| Compound | Space group | Method | Magnetic moment [μB/atom] |
|---|---|---|---|
| VRhPd | Cmcm | DFT-r2SCAN | 0.00 |
| K3Cd2PtO6 | C2/m, no. 12 | DFT-r2SCAN | 0.08 |
| FeNi4Rh | P6/mmm, no. 191 | DFT-r2SCAN | 1.15 |
| CaCoTeO6 | C2 | r2SCAN+U | 0.11 |